Computed values

When an H atom (neighbours Zn at 1.75 Å (which has 3 O), Zn at 1.80 Å (3 O); nearest O at 2.70 and 2.79 Å) at an O vacancy holding one H (charge 0; as H on metal; the missing O was bonded to 1 In and 3 Zn; nearest metals Zn at 1.9 Å, Zn at 2.2 Å, Zn at 2.2 Å, In at 2.7 Å and Zn at 3.1 Å) in amorphous In-Zn-O with In:Zn = 1:5 is calculated with LAK on r2SCAN geometries (remark: a learned potential made the glass; it may ionize in a larger cell; this form is never the stable one in HSE06), the Ns↑ − Ns↓ in the atom's PAW sphere is 0.005 electrons.